* CsTcCl6 (space group R-3m), neutral Tc vacancy, 32-atom cell, from the pure elements: HSE06 (remark: doubtful: it includes the strain energy of another functional's geometry) formation energy E_f 9.60 eV
* GaPd6Ba2As (space group R-3m, #166), neutral Ga self-interstitial (Ga_i), 30 atoms per supercell, pure elements as reference: PET-OMAD-S (machine-learned potential) formation energy E_f -0.10 eV
* Sn3Mg6Sr2 (space group P31m, #157), neutral Mg-on-Sn antisite (Mg_Sn), 33 atoms per supercell, pure elements as reference: PBEsol formation energy E_f 1.68 eV
* VTa2N3 (space group P-6m2, #187), neutral B in an interstitial position (B_i), 24 atoms per supercell, pure elements as reference: PBEsol formation energy E_f 5.20 eV